Simulation summary

zircon-type ZrSiO4, Al substituting for Zr (Al_Zr), chemical potentials referenced to the elemental phases / r2SCAN with HSE06 band edges (remark: not checked against measurements) / midgap formation energy: 4.34 eV / q minimizing the formation energy E_f(q) at E_F = E_g/2 above the VBM: -1 e
Al(CH3CH(CH2)CH3)2I/γ-TiAl(110) (Al-terminated) / detailed balance with unit sticking on optB88-vdW//rev-vdW-DF2 (remark: the same calculation in rev-vdW-DF2 missed its lab check on binding energies; some starts fell apart, so it may be short-lived) / log10(k_des/s⁻¹) at 200 °C: 2.7 / log10(k_des/s⁻¹) at 300 °C: 5.5 / log10(k_des/s⁻¹) at 400 °C: 7.5
bare Ru(0001) as against amorphous SiO2 with 4.1 × 10¹⁴ OH/cm², initial uptake of TaCl5 after the inhibitor aniline (100 Pa; a full layer wherever it stays), partial pressure of the precursor: 10 Pa / transition-state theory on rev-vdW-DF2//r2SCAN+rVV10 (no better than guessing on published processes) (remark: this method missed its lab check on sticking probabilities; first steps on ideal surfaces, not a film's selectivity; one patch of a glass that a learned potential made; the limits are for a further step that takes 1 s or no time; the slab has a lower form; this approach missed its lab check on selectivity; uptake on Ru(0001) may be too high) / lower bound on log10(r_uptake on Ru(0001) / r_uptake on SiO2) at 550 °C: -2.2 / upper bound of log_10(r_Ru(0001)/r_SiO2), r = uptake rate, at 550 °C: 1.0
non-crystalline In–Ga–Zn oxide with [In]:[Ga]:[Zn] = 1:3:6, In atom (neighbours O at 2.08, 2.15, 2.17, 2.17 and 2.25 Å; nearest metal Zn at 3.04 Å; 5.01 Å from the defect) at an O vacancy (charge +1; the missing O was bonded to 1 In and 2 Zn; nearest metals In at 2.0 Å, Zn at 2.5 Å, Zn at 2.9 Å, Zn at 2.9 Å and Zn at 3.0 Å) / HSE06 on r2SCAN geometries (remark: a learned potential made the glass; it may ionize in a larger cell; this form is never the stable one in HSE06) / local s spin magnetization inside the PAW sphere: 0.009 electrons / atomic p spin population (PAW sphere): 0.006 electrons / d spin density integrated over the atom's PAW sphere: 0.002 electrons
cyclo[CCCCHCHCH] adsorbed on Ir(111) / rev-vdW-DF2 / nearest-neighbour C_ads–Ir_surf distance: 1.99 Å / longest intra-adsorbate C-C bond length: 1.42 Å / length of the C–H bond in the adsorbed state: 1.09 Å
α-cristobalite SiO2(101) surface with a single-silanol density of 4.9 nm⁻², reaction O-SiH2(NEt2)* + H → O-SiH(NEt2)* + H2 (hydrogen abstraction by a radical; following O-H* + SiH2(NEt2)2 → O-SiH2(NEt2)* + HNEt2; the grafted Si is bonded to one O of the surface), 1.63 nm² simulation cell / HSE06-D3(BJ)//r2SCAN+rVV10 (remark: not checked against measurements; no saddle was found) / energetic span δE, max(E_j − E_i) with state j after state i, desorption included: 0.07 eV
the gas-phase dissociative electron attachment e⁻ + SnI3 → SnI2 + I⁻ / CCSD(T)//ωB97X-D3(BJ) (remark: not checked against measurements) / E_th (thermochemical, 0 K): -1.99 eV
H at an interstitial site in amorphous Ga-Zn oxide (Ga:Zn = 2:1 at. ratio), charge +1 (hydroxyl), O–Ga bond lengths 1.89 and 1.89 Å, H to next O 1.45 Å / r²SCAN (remark: a learned potential made the glass; this method's wavenumbers just missed their lab check) / ν_O-H (harmonic): 2240 1/cm / O–H bond length: 1.048 Å / Bader charge on H: 0.63 e
m-hafnium(IV) oxide, oxygen divacancy (V_O–V_O), charge -3, spin 1/2, on the O site with 4 Hf at a mean 2.20 Å and the O site with 4 Hf at a mean 2.20 Å, about Ci symmetry, nucleus: O with 4 Hf at 2.12 to 2.28 Å, 2.28 Å from the atom with the most spin, mean of 2 alike / DD-PBE0 on HSE06 geometries / ¹⁷O A_iso: -3.69 MHz / A_dip(¹⁷O) (A∥ = A_iso + 2A_dip): -1.97 MHz / ¹⁷O quadrupole coupling constant: 0.52 MHz / site spin magnetisation (Voronoi-cell integration): 0.028 electrons
non-crystalline In–Ga–Zn oxide with [In]:[Ga]:[Zn] = 1:4:1, In atom (bonded to 6 O; 3.97 Å from the defect) at an O vacancy holding two H (charge +2; as one H on metal and a hydroxyl; the missing O was bonded to 3 Ga; nearest metals Ga at 1.8 Å, Ga at 2.4 Å, Ga at 2.8 Å, Ga at 2.9 Å and Ga at 3.1 Å) / HSE06 on r2SCAN geometries (remark: such values missed their lab check, which had only other elements; a learned potential made the glass) / quadrupole coupling constant C_Q of ¹¹⁵In: 190 MHz
aqueous cleavage of the Ge-H bond of GeH(GeH3)2-H (a cluster model of germanium) by water (helped by NH3), 3 extra explicit H2O, [etchant] = 1 M, direct route, no adduct / r2SCAN-D4/SMD//B3LYP-D4 (remark: this method missed its lab check) / free energy of the pre-reaction complex with respect to the isolated reactants at 25 °C: 26.3 kJ/mol / Gibbs energy of activation Δ‡G from separated reactants (germanium–oxygen bond formation, germanium–hydrogen bond cleavage and hydrogen transfer, T = 25 °C): 128.1 kJ/mol / relative Gibbs energy of the post-reaction complex (25 °C, separated reactants as zero): 19.9 kJ/mol
(001) surface of anatase (I41/amd) TiO2, with water at a chemical potential of -1.0 eV from a free molecule's energy at 0 K, lowest termination found / r2SCAN+rVV10 (remark: not checked against measurements) / water coverage: 5.3 H2O per nm²